Computed values

| crystal | space group | system | method | ΔH_f [eV/atom] | expt. |
|---|---|---|---|---|---|
| RaO2 | I4/mmm | - | r²SCAN+rVV10 | -2.0 | - |
| Co4GaGe3 | R3 | - | r2SCAN | -0.1 | - |
| Rb3Ta3W13S32 | P-6 | - | r2SCAN | -1.1 | - |
| HfMnP | P-62m | - | r2SCAN | -1.0 | - |
| NiOsSb4 | P21/c | - | r2SCAN | -0.1 | - |
| Ta12InGa3SnC8 | P3m1 | - | r2SCAN | -0.6 | - |
| Ag20Bi3RuF32 | I-4 | - | r2SCAN | -1.5 | - |
| Ni9ZnGa2 | P4/mmm | - | r2SCAN | -0.2 | - |
| Li13W15N28 | R3 | - | r2SCAN | -0.7 | - |
| TlBi5B10O24 | Pc | - | HSE06+D3 | -2.0 | - |
| Cs2Nd2Se3S | R-3m | - | r²SCAN+rVV10 | -2.0 | - |
| BaO3 | Aea2 | - | r2SCAN | -1.5 | - |
| LaOs2GeSi | I4mm | - | r2SCAN | -0.6 | - |
| potassium metavanadate | P4mm | - | r²SCAN+rVV10 | -2.5 | KVO3 (orthorhombic, Pbcm): formation enthalpy = -1170 kJ/mol |
| Ca3Pd4Pb13 | Pmma | - | r2SCAN | -0.4 | - |
| Ca3Sc8ThO16 | P21 | no spin | r2SCAN | -3.6 | - |
| KTh2Te2Se | P-3m1 | - | r2SCAN | -1.6 | - |
| As2Te2Se | R-3m | - | rev-vdW-DF2 | -0.1 | - |
| RuNbO4 | P-421m | - | r2SCAN | -2.1 | - |
| RbLa2Au4 | I4/mmm | - | r2SCAN | -0.7 | - |
| In2Si5N8 | Pmn21 | - | r2SCAN | -0.9 | - |
| Ca9Re10O40 | I-4 | - | r2SCAN | -2.3 | - |
| In2Se7 | P212121 | - | r²SCAN+rVV10 | -0.3 | - |
| CdInAlSnN4 | I-4 | - | r2SCAN | -0.3 | - |
| PbSnNb2S4 | R-3m | - | r²SCAN+rVV10 | -1.0 | - |
| Ti2RuAg2 | I4/mmm | - | r2SCAN | -0.2 | - |
| TaMo5Te8 | P31 | - | r2SCAN | -0.3 | - |
| Hf4Nb8TlSi12Sb8Te4 | Cm | - | r²SCAN+rVV10 | -0.6 | - |
| SrYGe | I4/mmm | - | r2SCAN | -0.7 | - |
| TlAsO2 | Pbcm | - | r²SCAN+rVV10 | -1.1 | - |
| LiTaIr2 | Fm-3m | - | r2SCAN | -0.7 | - |
| La4Ni3O12 | R-3 | - | r2SCAN | -2.4 | - |